First-principles data

| compound | space group | system | method | result |
|---|---|---|---|---|
| cubic Ba2ZnIrO6 | Fm-3m | - | r2SCAN | mean on site force constant (Ba) 109 N/m; mean on site force constant (Zn) 100 N/m; mean on site force constant (Ir) 693 N/m; mean on site force constant (O) 164 N/m |
| monoclinic Ca2MnZrO6 | P21/c | calculated at 300 K | r2SCAN+U | frequency below which heat is carried (50%) 83 cm-1; frequency below which heat is carried (90%) 253 cm-1 |